First-principles data

Al2SbP (space group I-42d, No. 122) (at 2 GPa) was studied in WC, where its theoretical band gap equals 0.70 eV.

Within SevenNet-0+D3(BJ) (machine-learned potential), Be2CuScTe4 (space group C2) (remark: doubtful: it relaxed to a cell whose proportions differ from the given one's by over 8%) is found to have an energy relative to the I-42m order of -10.74 meV/atom.